monoclinic Ba4CaMgSi8B4O28(001) surface (Cm) by r2SCAN => surface formation energy 1.21 J m-2
rhombohedral Sc2AgZn16(01-12) surface (R3m) by r2SCAN => surface formation energy 1.21 J m-2
orthorhombic Bi2TiO5(100) surface (Cmc2_1) by PBEsol => surface formation energy 0.72 J m-2
CeCoAl4 (Pmma), (211) surface by r2SCAN => surface formation energy 1.42 J m-2